According to rev-vdW-DF2//r2SCAN+rVV10, the reaction O-H* + SiH3Cl → O-SiH3* + HCl on a-Si2N2O with mixed termination (1.7 NH2 + 3.4 OH + 3.4 NH per nm²) (1.18 nm² cell) (remark: not checked against measurements; its edge-sharing tetrahedra may be unusually reactive; one patch of a glass that a learned potential made; the slab has a lower form) has a reaction energy before product desorption, relative to the separated reactants of -0.33 eV, a reaction energy between isolated reactants and isolated products of -0.20 eV and a desorption energy E_des of the gas-phase product of 0.13 eV.
According to ωB97M-V, the gas-phase reaction GaH2(NEt2) → GaH2(NHEt) + C2H4 (remark: not checked against measurements) has a Δ‡H at 298 K (one step) of 295.7 kJ mol⁻¹, a ΔG^‡ for one step at 298 K, 1 bar of 293 kJ mol⁻¹, a ΔG^‡ for one step at 500 K, 1 bar of 291 kJ mol⁻¹, a ΔG^‡ for one step at 700 K, 1 bar of 289 kJ mol⁻¹ and a one-step entropy change on activation at 298 K and 1 bar of 9 J/(mol K).
At the PBE0-D3(BJ)//ωB97X-D3(BJ) level, the loss of Cl⁻ from COCl2 on gas-phase electron attachment to leave neutral ClCO (remark: not checked against measurements) shows a minimum energy thermochemically required for the reaction at 0 K of -0.21 eV.
According to ωB97M-V//r2SCAN+rVV10, butanoic acid adsorbed on amorphous HfO2 with 6.7 OH per nm² (1.19 nm² cell) (remark: not checked against measurements; one patch of a glass that a learned potential made) has a molecular adsorption energy (negative if bound) of -1.61 eV.
According to DD-PBE0, interstitial oxygen in amorphous indium zinc oxide (In:Zn = 1:1) (at a site where it rests at charge 0 as a peroxide ion, with O bonded to In at 2.19 Å, In at 2.23 Å, In at 2.30 Å, and O bonded to Zn at 1.99 Å, In at 2.27 Å) (remark: a learned potential made the glass; not checked against measurements, and a related check on crystals missed; a single hole may be bound too weakly; one site in one model; includes a lasting rearrangement of the glass) has an effective U of the defect of -0.89 eV.
According to rev-vdW-DF2, MoAl12 (space group Im-3) has a d_min(Al-Al) of 2.786 Å and a closest Al-Mo contact of 2.731 Å.
At the rev-vdW-DF2//r2SCAN+rVV10 level, the removal of one surface atom as H2O(g) on wurtzite-phase ZnO(0001), hydroxylated at 5.6 bridging OH per nm², with a subsequently adsorbed load of 0.9 HF per nm² (1.08 nm² cell) (remark: not checked against measurements; a rebuilt layer, which a real surface needn't reach; an upper bound; the polar slab has an unscreened field) shows a ΔE_removal at the most favorable site found, with any ligands drawn from the surface of 1.25 eV.
At the ωB97X-D3(BJ) level, gaseous SiF2(SMe)⁻ (singlet, anion of: difluoro(methanethiolato)silicon) shows a zero-point vibrational energy of 1.199 eV, a lowest harmonic vibrational frequency of 72 cm-1 and a highest harmonic frequency of 3146 cm-1.